Simulation summary

gaseous NiCl2(OMe2)⁺, doublet, cation of: dichloro(dimethyl ether)nickel / ωB97X-D3(BJ) (remark: a ground state's spin is unsure) / shortest Ni-Cl distance (center to ligand): 2.122 Å / longest Ni-Cl distance (center to ligand): 2.188 Å / Ni-O distance: 1.889 Å / Cl-Ni-Cl angle: 75 degrees / smallest Cl-Ni-O angle: 115 degrees / largest Cl-Ni-O angle: 149 degrees